Simulation summary

crystal, symmetry, case, functional, remark, spin-up minus spin-down electron count in the atom's Voronoi cell [electrons], site-projected net spin of s character (PAW sphere) [electrons], l = 1 component of the spin population in the atom's PAW sphere [electrons], integrated d spin density inside the atomic PAW sphere [electrons]
monoclinic hafnium(IV) oxide, "P2_1/c, monoclinic", "point defect Lu_Hf, charge +1, spin 1, about C1 symmetry, nucleus: Hf with 7 O at 2.04 to 2.23 Å, 2.14 Å from the atom with the most spin", HSE, "a lower, rearranged state exists", -0.014, -0.001, -0.001, -0.015